crystal  case  functional  remark  result
the aqueous cleavage of the Si-Si bond of SiH2(SiH3)-SiH3 (a cluster model of silicon) by HF with acetic acid  3 further explicit waters, etchant at 1 mol/L, its parts already together, associative path  ωB97M-V/SMD//B3LYP-D4  this method missed its lab check  relative electronic energy of the pre-reactive complex (separated reactants set to zero) -20.5 kJ mol⁻¹; electronic energy of the first transition state (Si–F bond formation with 3 hydrogen transfers) with respect to the isolated reactants 35.4 kJ mol⁻¹; relative electronic energy of the adduct intermediate (separated reactants set to zero) 22.8 kJ mol⁻¹; electronic energy of the second transition state relative to the separated reactants (Si-Si breaks and H transfer) 58.6 kJ/mol; electronic energy of the product complex relative to the isolated reactants -100.5 kJ mol⁻¹
aqueous cleavage of the Si-O bond of Si(OSiH3)2(CH3)-OSiH3 (a cluster model of a low-k organosilicate) by HF with acetic acid  3 further explicit waters, etchant at 1 mol/L, its parts already together, associative path  ωB97M-V/SMD//B3LYP-D4  this method missed its lab check  relative electronic energy of the pre-reactive complex (separated reactants set to zero) -36.6 kJ mol⁻¹; electronic energy of the first transition state (Si–F bond formation with 2 hydrogen transfers) with respect to the isolated reactants 1.2 kJ mol⁻¹; relative electronic energy of the first intermediate (adduct, separated reactants = 0) -13.1 kJ mol⁻¹; relative electronic energy of TS2 (H transfer, separated reactants as zero) 0.2 kJ mol⁻¹; Eel(INT2, adduct) − Eel(separated reactants) -23.4 kJ mol⁻¹; electronic energy ΔE of the third TS (rupture of the Si–O bond) measured from the isolated reactants -21.6 kJ mol⁻¹
the aqueous cleavage of the Si-O bond of Si(OH)2F-OSiH3 (a cluster model of SiO2) by OH⁻  2 further explicit waters, etchant at 1 mol/L, associative path  ωB97M-V/SMD//B3LYP-D4  this method missed its lab check  relative electronic energy of the pre-reactive complex (separated reactants set to zero) -99.5 kJ mol⁻¹; electronic energy of the first transition state (Si-O bond formation) relative to the separated reactants -52.1 kJ mol⁻¹; relative electronic energy of the adduct intermediate (separated reactants set to zero) -118.6 kJ mol⁻¹; electronic energy of TS2 (Si-O bond cleavage) relative to the separated reactants -77.2 kJ mol⁻¹; electronic energy of the product complex relative to the isolated reactants -100.6 kJ mol⁻¹
breaking of the Sn-O bond in a cluster model of SnO2, Sn(OH)3-OSn(OH)3, on reaction with F⁻ in the aqueous phase  no further explicit waters, etchant at 1 mol/L, a path on which the metal first binds the new group  ωB97M-V/SMD//B3LYP-D4  this method missed its lab check; includes the metal's uptake of water; the metal may hold too few waters; with so few waters the separated reactants lie too high, so the etchant seems too reactive; forms with a further bridge, which can be much lower, were left out  relative electronic energy of the pre-reactive complex (separated reactants set to zero) -81.7 kJ mol⁻¹; electronic energy of the first transition state (Sn-F bond formation) relative to the separated reactants -78.8 kJ mol⁻¹; electronic energy of the intermediate (bond intact, new non-water ligand on the metal) relative to separated reactants -150.5 kJ mol⁻¹; electronic energy of TS2 (Sn-O bond cleavage) relative to the separated reactants -37.3 kJ mol⁻¹; electronic energy of the product complex relative to the isolated reactants -49.4 kJ mol⁻¹
acid hydrolysis of the Ga–P bond in the GaP cluster model Ga(OH)2(H2O)-PH2 by aqueous H3O⁺  3 further explicit waters, etchant at 1 mol/L, hydrolysis  ωB97M-V/SMD//B3LYP-D4  this method missed its lab check; includes the metal's uptake of water; the metal may hold too few waters  relative electronic energy of the pre-reactive complex (separated reactants set to zero) -90.4 kJ mol⁻¹; electronic energy of the first transition state relative to the separated reactants (H transfer) -9.9 kJ/mol; electronic energy of the intermediate relative to the separated reactants (with the bond whole and no new group other than water on the metal) -57.7 kJ/mol; electronic energy of TS2 (Ga-P bond cleavage) relative to the separated reactants -64.3 kJ mol⁻¹; electronic energy of the product complex relative to the isolated reactants -67.4 kJ mol⁻¹
hydrolytic cleavage of the silicon–oxygen bond of the SiO2 model compound SiF3-OSiH3 facilitated by aqueous HF  3 further explicit waters, etchant at 1 mol/L, associative path  ωB97M-V/SMD//B3LYP-D4  this method missed its lab check  relative electronic energy of the pre-reactive complex (separated reactants set to zero) -27.3 kJ mol⁻¹; electronic energy of the first transition state (Si-O bond formation) relative to the separated reactants -21.9 kJ mol⁻¹; relative electronic energy of the first intermediate (adduct, separated reactants = 0) -44.1 kJ mol⁻¹; ΔE_elec of transition state TS2 (2-fold H transfer) vs. separated reactants -37.4 kJ mol⁻¹; Eel(INT2, adduct) − Eel(separated reactants) -47.3 kJ mol⁻¹; third transition-state electronic energy for 2 hydrogen transfers, referenced to infinitely separated reactants -21.9 kJ mol⁻¹
Si(GeH3)2(OH)-SiH3/HF2⁻ etch reaction (SiGe cluster model, Si-Si bond breaking, aqueous)  3 further explicit waters, etchant at 1 mol/L, associative path  ωB97M-V/SMD//B3LYP-D4  this method missed its lab check  relative electronic energy of the pre-reactive complex (separated reactants set to zero) -36.8 kJ mol⁻¹; electronic energy of the first transition state (Si–F bond formation with 2 hydrogen transfers) with respect to the isolated reactants -11.6 kJ mol⁻¹; relative electronic energy of the first intermediate (adduct, separated reactants = 0) -25.0 kJ mol⁻¹; electronic energy of TS2 (Si–Si bond cleavage) relative to separated reactants 8.5 kJ mol⁻¹; Eel(INT2, bond cleaved, new group on the center) − Eel(separated reactants) 10.8 kJ mol⁻¹; electronic energy of the product complex relative to the isolated reactants -157.0 kJ mol⁻¹
aqueous cleavage of the Ge-H bond of GeH(GeH3)2-H (a cluster model of germanium) by HO2⁻ (keeping its O-O bond)  3 further explicit waters, etchant at 1 mol/L, direct path with no adduct  ωB97M-V/SMD//B3LYP-D4  this method missed its lab check  relative electronic energy of the pre-reactive complex (separated reactants set to zero) -26.7 kJ mol⁻¹; electronic energy of the transition state relative to the separated reactants (Ge-O forms, Ge-H breaks and H transfer) 86.1 kJ/mol; electronic energy of the product complex relative to the isolated reactants -5.2 kJ mol⁻¹
reaction of water with SiH(SiH3)2-F (a cluster model for silicon previously etched with a halogen) that breaks the Si-F bond in aqueous solution  3 further explicit waters, in pure water, associative path  ωB97M-V/SMD//B3LYP-D4  this method missed its lab check  relative electronic energy of the pre-reactive complex (separated reactants set to zero) -30.5 kJ mol⁻¹; electronic energy of the first transition state (Si–O bond formation with 2 hydrogen transfers) with respect to the isolated reactants 18.3 kJ mol⁻¹; relative electronic energy of the adduct intermediate (separated reactants set to zero) 19.3 kJ mol⁻¹; relative electronic energy of TS2 (Si–F scission with 2 H transfers, separated reactants = 0) 20.3 kJ mol⁻¹; electronic energy of the product complex relative to the isolated reactants -12.9 kJ mol⁻¹
the aqueous cleavage of the Zr-O bond of Zr(OH)2F-OZr(OH)3 (a cluster model of ZrO2) by OH⁻  3 further explicit waters, etchant at 1 mol/L, hydrolysis  ωB97M-V/SMD//B3LYP-D4  this method missed its lab check; includes the metal's uptake of water; the metal may hold too few waters; forms with a further bridge, which can be much lower, were left out  relative electronic energy of the pre-reactive complex (separated reactants set to zero) -194.4 kJ mol⁻¹; transition-state electronic energy for Zr–O bond cleavage relative to separated reactants -147.3 kJ mol⁻¹; electronic energy of the product complex relative to the isolated reactants -165.3 kJ mol⁻¹
Si–O bond cleavage in Si(OH)3-OSi(OH)F2 (a cluster model of SiO2) by HF in aqueous solution  3 further explicit waters, etchant at 1 mol/L, associative path  ωB97M-V/SMD//B3LYP-D4  this method missed its lab check  relative electronic energy of the pre-reactive complex (separated reactants set to zero) -52.5 kJ mol⁻¹; electronic energy of the first transition state (Si–F bond formation with 2 hydrogen transfers) with respect to the isolated reactants -30.1 kJ mol⁻¹; relative electronic energy of the adduct intermediate (separated reactants set to zero) -49.2 kJ mol⁻¹; electronic energy ΔEel of the second TS (H transfer with rupture of the Si–O bond) referenced to the infinitely separated reactants -34.0 kJ mol⁻¹; electronic energy of the product complex relative to the isolated reactants -68.4 kJ mol⁻¹
aqueous cleavage of the Si-O bond of Si(OH)3-OAl(OH)3⁻ (a cluster model of a silicate of Al) by F⁻  3 further explicit waters, etchant at 1 mol/L, associative path  ωB97M-V/SMD//B3LYP-D4  this method missed its lab check; continuum solvation is poor at so high a charge; includes the metal's uptake of water; the metal may hold too few waters; forms with a further bridge, which can be much lower, were left out  relative electronic energy of the pre-reactive complex (separated reactants set to zero) -69.2 kJ mol⁻¹; electronic energy of the first transition state (Si-F bond formation) relative to the separated reactants -30.7 kJ mol⁻¹; relative electronic energy of the adduct intermediate (separated reactants set to zero) -34.7 kJ mol⁻¹; relative electronic energy of TS2 (Si–O scission with 2 H transfers, separated reactants = 0) 15.0 kJ mol⁻¹; electronic energy of the product complex relative to the isolated reactants -34.0 kJ mol⁻¹
the aqueous cleavage of the Ge-O bond of GeH2(GeH3)-OH (a cluster model of germanium) by H3PO4  3 further explicit waters, etchant at 1 mol/L, associative path  ωB97M-V/SMD//B3LYP-D4  this method missed its lab check  relative electronic energy of the pre-reactive complex (separated reactants set to zero) -44.0 kJ mol⁻¹; relative electronic energy of TS1 (Ge–O formation and H transfer, separated reactants set to zero) -8.2 kJ mol⁻¹; relative electronic energy of the adduct intermediate (separated reactants set to zero) -54.8 kJ mol⁻¹; electronic energy of the product complex relative to the isolated reactants -65.2 kJ mol⁻¹
aqueous cleavage of the Si-H bond of Si(BH3⁻)(SiH3)(OH)-H (a cluster model of silicon with boron) by water  3 further explicit waters, in pure water, direct path with no adduct  ωB97M-V/SMD//B3LYP-D4  this method missed its lab check  relative electronic energy of the pre-reactive complex (separated reactants set to zero) -33.5 kJ mol⁻¹; electronic energy of the transition state relative to the separated reactants (Si-O forms, Si-H breaks and 3 H transfers) 109.2 kJ/mol; electronic energy of the product complex relative to the isolated reactants -81.7 kJ mol⁻¹
aqueous reaction between HF and AlF2(H2O)3-F that breaks the Al–F bond  3 further explicit waters, etchant at 1 mol/L, a path on which the metal first binds the new group  ωB97M-V/SMD//B3LYP-D4  this method missed its lab check  relative electronic energy of the pre-reactive complex (separated reactants set to zero) -63.7 kJ mol⁻¹; relative electronic energy of TS1 (Al–F formation and H transfer, separated reactants set to zero) -32.1 kJ mol⁻¹; electronic energy of the intermediate (bond intact, new non-water ligand on the metal) relative to separated reactants -67.1 kJ mol⁻¹; electronic energy ΔEel of the second TS (H transfer with rupture of the Al–F bond) referenced to the infinitely separated reactants -31.2 kJ mol⁻¹; electronic energy of the product complex relative to the isolated reactants -52.0 kJ mol⁻¹
aqueous cleavage of the Si-H bond of Si(OSiH3)3-H (a cluster model of silicon's native oxide) by F⁻ with NH4⁺  3 further explicit waters, etchant at 1 mol/L, its parts already together, associative path  ωB97M-V/SMD//B3LYP-D4  this method missed its lab check  relative electronic energy of the pre-reactive complex (separated reactants set to zero) -43.1 kJ mol⁻¹; electronic energy of the first transition state (Si-F bond formation) relative to the separated reactants -34.5 kJ mol⁻¹; relative electronic energy of the adduct intermediate (separated reactants set to zero) -46.9 kJ mol⁻¹; electronic energy of the second transition state relative to the separated reactants (Si-H breaks and 2 H transfers) 19.9 kJ/mol; electronic energy of the product complex relative to the isolated reactants -112.9 kJ mol⁻¹
aqueous cleavage of the Si-O bond of Si(OH)-O at a bridgehead of the cage Si(OSiH2O)3SiH (a cluster model of SiO2) by HF  3 further explicit waters, etchant at 1 mol/L, associative path  ωB97M-V/SMD//B3LYP-D4  this method missed its lab check  relative electronic energy of the pre-reactive complex (separated reactants set to zero) -32.6 kJ mol⁻¹; relative electronic energy of TS1 (Si–F formation and H transfer, separated reactants set to zero) -7.8 kJ mol⁻¹; relative electronic energy of the adduct intermediate (separated reactants set to zero) -25.7 kJ mol⁻¹; electronic energy ΔEel of the second TS (H transfer with rupture of the Si–O bond) referenced to the infinitely separated reactants -18.0 kJ mol⁻¹; electronic energy of the product complex relative to the isolated reactants -56.9 kJ mol⁻¹
Ti–N bond scission by HCl(aq) in the Ti(OH)3-NHTi(OH)3 cluster model of an oxidized Ti nitride surface  3 further explicit waters, etchant at 1 mol/L, its parts already together, a path on which the metal first binds the new group  ωB97M-V/SMD//B3LYP-D4  this method missed its lab check; includes the metal's uptake of water; the metal may hold too few waters; forms with a further bridge, which can be much lower, were left out  relative electronic energy of the pre-reactive complex (separated reactants set to zero) -117.7 kJ mol⁻¹; electronic energy of the first transition state (Ti-Cl bond formation) relative to the separated reactants -111.4 kJ mol⁻¹; electronic energy of the intermediate (bond intact, new non-water ligand on the metal) relative to separated reactants -118.3 kJ mol⁻¹; electronic energy of TS2 (Ti-N bond cleavage) relative to the separated reactants -90.8 kJ mol⁻¹; electronic energy of the product complex relative to the isolated reactants -171.2 kJ mol⁻¹
Si–C bond-breaking reaction of Si(OH)F2-CH2SiH3 (a cluster modeling SiC or SiCO) with F⁻ in water  3 further explicit waters, etchant at 1 mol/L, associative path  ωB97M-V/SMD//B3LYP-D4  this method missed its lab check  relative electronic energy of the pre-reactive complex (separated reactants set to zero) -53.1 kJ mol⁻¹; electronic energy of the first transition state (Si-F bond formation) relative to the separated reactants -42.4 kJ mol⁻¹; relative electronic energy of the adduct intermediate (separated reactants set to zero) -72.6 kJ mol⁻¹; electronic energy of the second transition state relative to the separated reactants (Si-O forms, Si-C breaks and H transfer) 69.3 kJ/mol; electronic energy of the product complex relative to the isolated reactants -159.4 kJ mol⁻¹
silicon nitride wet-etch step in which H2O cleaves the Si-N bond of the model cluster SiF3-NH2 in aqueous solution  3 further explicit waters, in pure water, associative path  ωB97M-V/SMD//B3LYP-D4  this method missed its lab check  relative electronic energy of the pre-reactive complex (separated reactants set to zero) -19.5 kJ mol⁻¹; relative electronic energy of the first intermediate (adduct, separated reactants = 0) -45.8 kJ mol⁻¹; relative electronic energy of TS2 (H transfer, separated reactants as zero) -31.7 kJ mol⁻¹; Eel(INT2, adduct) − Eel(separated reactants) -48.2 kJ mol⁻¹; third transition-state electronic energy for 2 hydrogen transfers, referenced to infinitely separated reactants -42.5 kJ mol⁻¹; ΔE_elec of the adduct intermediate Int3 vs. separated reactants -105.3 kJ mol⁻¹
aqueous oxidation of the Si-Si bond of Si(GeH3)2(OH)-SiH3 (a cluster model of SiGe) by peracetic acid  3 further explicit waters, etchant at 1 mol/L, multistep oxidation  ωB97M-V/SMD//B3LYP-D4  this method missed its lab check  relative electronic energy of the pre-reactive complex (separated reactants set to zero) -40.1 kJ mol⁻¹; electronic energy of the first transition state (Si–O bond formation with 2 hydrogen transfers) with respect to the isolated reactants 19.3 kJ mol⁻¹; relative electronic energy of the adduct intermediate (separated reactants set to zero) 13.3 kJ mol⁻¹; electronic energy of the second transition state relative to the separated reactants (Si-O forms, Si-Si breaks and O-O breaks) 28.4 kJ/mol; electronic energy of the product complex relative to the isolated reactants -569.4 kJ mol⁻¹
splitting of SiF3-OSi(OH)3 (model cluster for SiO2) at its Si–O bond by the OH⁻ anion together with the N(CH3)4⁺ cation in aqueous medium  3 further explicit waters, etchant at 1 mol/L, its parts already together, associative path  ωB97M-V/SMD//B3LYP-D4  this method missed its lab check  relative electronic energy of the pre-reactive complex (separated reactants set to zero) -106.3 kJ mol⁻¹; relative electronic energy of TS1 (Si–O formation and H transfer, separated reactants set to zero) -104.9 kJ mol⁻¹; relative electronic energy of the first intermediate (adduct, separated reactants = 0) -182.0 kJ mol⁻¹; electronic energy of the second transition state (formation of the Si–O bond) with respect to the isolated reactants -145.6 kJ mol⁻¹; Eel(INT2, adduct) − Eel(separated reactants) -160.0 kJ mol⁻¹; third transition-state electronic energy for 3 hydrogen transfers, referenced to infinitely separated reactants -113.0 kJ mol⁻¹
Si-N cleavage reaction in the SiN_x wet etch by aqueous HF (model cluster Si(OH)F2-NHSiH3)  3 further explicit waters, etchant at 1 mol/L, associative path  ωB97M-V/SMD//B3LYP-D4  this method missed its lab check  relative electronic energy of the pre-reactive complex (separated reactants set to zero) -32.0 kJ mol⁻¹; electronic energy of the first transition state (Si–F bond formation with 2 hydrogen transfers) with respect to the isolated reactants -21.9 kJ mol⁻¹; relative electronic energy of the first intermediate (adduct, separated reactants = 0) -59.7 kJ mol⁻¹; relative electronic energy of TS2 (H transfer, separated reactants as zero) -49.8 kJ mol⁻¹; Eel(INT2, adduct) − Eel(separated reactants) -85.6 kJ mol⁻¹; electronic energy of the product complex relative to the isolated reactants -115.0 kJ mol⁻¹
the aqueous cleavage of the Si-O bond of Si(OSiH3)2(CH3)-OSiH3 (a cluster model of a low-k organosilicate) by two HF  3 further explicit waters, etchant at 1 mol/L, its parts already together, direct path with no adduct  ωB97M-V/SMD//B3LYP-D4  this method missed its lab check  relative electronic energy of the pre-reactive complex (separated reactants set to zero) -28.6 kJ mol⁻¹; electronic energy of the transition state relative to the separated reactants (Si-F forms, Si-O breaks and 5 H transfers) 9.0 kJ/mol; electronic energy of the product complex relative to the isolated reactants -38.8 kJ mol⁻¹